Simulation summary

The reaction C=C + H2O → C(OH)-CH of one molecule with one C=C bond in amorphous carbon hydrogenated to 36 at.% H (model composition C96H54) (at one 1.34 Å bond picked as typical, with the attacked C bonded to 1 H and 2 C, and the double bond's other C to 1 H and 2 C at angles of 119° and 121° to the bond, with the molecule beside it, before it reacts) was studied in r2SCAN+rVV10 (remark: the glass is a bond-switching model), where its distance from the attacked C to the double bond's other C equals 1.34 Å, its C–O_mol distance at the attacked C equals 3.01 Å, its O(molecule)–H(transferred) distance equals 0.97 Å and its distance from the double bond's other C to the transferred H equals 1.96 Å.